DFT results

According to HISS, BaRuP (P4/nmm) has an electronic density of states near the Fermi level (within about 0.2 eV) of 0.439 states/eV per atom. At the HSE06 level, Ni₂CuGa₃ (P-3m1) shows an electronic density of states near the Fermi level (within about 0.2 eV) of 0.212 states/eV per atom, a Voigt–Reuss–Hill shear modulus of 45.27 GPa, a Hill-averaged Young's modulus of 123.4 GPa, a C11 of 233.8 GPa, a C12 of 120.9 GPa and a C13 of 97.40 GPa. At the r²SCAN level, AuGa (Pnma) shows an electronic density of states near the Fermi level (within about 0.2 eV) of 0.218 states/eV per atom. According to SCAN, Zr₂NbPd (P4/mmm) has an electronic density of states near the Fermi level (within about 0.2 eV) of 0.789 states/eV per atom and an average electron speed at the Fermi level of 4.172 10⁵ m/s. According to AM05, Zr2Al (I4/mcm) (on the lattice of Zr2Si) has an electronic density of states near the Fermi level (within about 0.2 eV) of 0.992 states/eV per atom. According to r2SCAN+D3(BJ), Ir₂CuPt (Fm-3m) has an electronic density of states near the Fermi level (within about 0.2 eV) of 1.145 states/eV per atom and an average electron speed at the Fermi level of 2.500 10⁵ m/s. At the AM05 level, VRh (Pm-3m) (on the lattice of VCo) shows an electronic density of states near the Fermi level (within about 0.2 eV) of 1.588 states/eV per atom, an average electron speed at the Fermi level of 3.296 10⁵ m/s, a near-EF spin polarization of 19.43 % and a maximum local spin moment of 0.842 μB. At the LDA level, PbGeTe4 (I422) (+1% biaxial strain in the (001) plane) shows an electronic density of states near the Fermi level (within about 0.2 eV) of 0.224 states/eV per atom, an E_strained − E_unstrained of 1.496 meV/atom and an average of the two in-plane principal stresses (tension taken as positive) of 0.859 GPa. At the HSE06 level, Au₃InSb (P-6m2) shows an electronic density of states near the Fermi level (within about 0.2 eV) of 0.494 states/eV per atom. According to r²SCAN, TaV₂Mo₅ (I4/mmm) has an electronic density of states near the Fermi level (within about 0.2 eV) of 0.528 states/eV per atom. At the LDA (VWN) level, Nb3Te2 (I4/mmm) shows an electronic density of states near the Fermi level (within about 0.2 eV) of 0.509 states/eV per atom. At the r2SCAN+SOC level, Ga₂Al₂N₃P (P3m1) shows an electronic density of states near the Fermi level (within about 0.2 eV) of 0.037 states/eV per atom. At the r2SCAN+SOC level, FePtP (P4/nmm) shows an electronic density of states near the Fermi level (within about 0.2 eV) of 0.707 states/eV per atom. At the r2SCAN+SOC level, HfGa₂ (P6/mmm) shows an electronic density of states near the Fermi level (within about 0.2 eV) of 0.135 states/eV per atom. At the r²SCAN level, BaCd₅ (P6/mmm) (remark: doubtful) shows an electronic density of states near the Fermi level (within about 0.2 eV) of 0.413 states/eV per atom. According to MS2, MgYPdAu (F-43m) has an electronic density of states near the Fermi level (within about 0.2 eV) of 0.562 states/eV per atom and an average electron speed at the Fermi level of 6.939 10⁵ m/s. According to GGA-PBEsol, HfZr₂Au (P4/mmm) has an electronic density of states near the Fermi level (within about 0.2 eV) of 0.748 states/eV per atom and an average electron speed at the Fermi level of 2.754 10⁵ m/s. According to GGA-PBEsol, Hf₂CoPtGe₂ (P3m1) has an electronic density of states near the Fermi level (within about 0.2 eV) of 0.484 states/eV per atom, a Voigt–Reuss–Hill shear modulus of 67.48 GPa, a Hill-averaged Young's modulus of 178.5 GPa, a C11 of 269.3 GPa, a C12 of 167.9 GPa and a C13 of 111.6 GPa. At the GGA-PBEsol level, ordered TaSi₁.₅Ge₂.₅ (R3m) shows an electronic density of states near the Fermi level (within about 0.2 eV) of 0.569 states/eV per atom. According to LDA, Sn2SSe2Te (P3m1) has an electronic density of states near the Fermi level (within about 0.2 eV) of 0.238 states/eV per atom. At the HSEsol level, MoPt₃ (P4/mmm) shows an electronic density of states near the Fermi level (within about 0.2 eV) of 0.520 states/eV per atom and an average electron speed at the Fermi level of 7.763 10⁵ m/s. At the optB86b-vdW level, Ge₃Te₄ (R-3m) (remark: doubtful) shows an electronic density of states near the Fermi level (within about 0.2 eV) of 0.521 states/eV per atom. At the LDA level, Y₃FeZn₂ (P4/mmm) shows an electronic density of states near the Fermi level (within about 0.2 eV) of 1.148 states/eV per atom, a near-EF spin polarization of -32.74 % and a maximum local spin moment of 1.353 μB. According to BEEF-vdW, ordered Ge₂.₅Si₁.₅C (R3m) has an electronic density of states near the Fermi level (within about 0.2 eV) of 0.089 states/eV per atom. At the HSE06 level, NbPdAl (I4mm) (on the lattice of NbPdGa) shows an electronic density of states near the Fermi level (within about 0.2 eV) of 0.297 states/eV per atom and an average electron speed at the Fermi level of 5.737 10⁵ m/s. At the MS-PBEl level, ZrTiMoLi (F-43m) shows an electronic density of states near the Fermi level (within about 0.2 eV) of 0.706 states/eV per atom and an average electron speed at the Fermi level of 3.860 10⁵ m/s. According to r²SCAN, Sr3Tl2As4 (C2/m) has an electronic density of states near the Fermi level (within about 0.2 eV) of 0.104 states/eV per atom. At the r²SCAN level, Ni₄CdSb (C2/m) shows an electronic density of states near the Fermi level (within about 0.2 eV) of 0.704 states/eV per atom. According to WC, HfRu2B2 (I4/mmm) (at 12 GPa) has an electronic density of states near the Fermi level (within about 0.2 eV) of 0.582 states/eV per atom. According to r2SCAN+SOC, BaSrCu₂As₂ (P-3m1) (on the lattice of BaSrPt2As2) has an electronic density of states near the Fermi level (within about 0.2 eV) of 0.163 states/eV per atom. According to WC, AlCu (P6/mmm) (+1.2% uniaxial strain along [1-100]) has an electronic density of states near the Fermi level (within about 0.2 eV) of 0.308 states/eV per atom. According to HSE06, SrMn₂Sb₂ (P-3m1) (-1% biaxial strain in the (0001) plane) (remark: not the ground state; doubtful: it relaxed to a cell whose proportions differ from the given one's by over 8%) has an electronic density of states near the Fermi level (within about 0.2 eV) of 0.036 states/eV per atom, a near-EF spin polarization of -49.76 %, a maximum local spin moment of 4.682 μB, an E_strained − E_unstrained of 1.735 meV/atom and an average of the two in-plane principal stresses (tension taken as positive) of -0.969 GPa.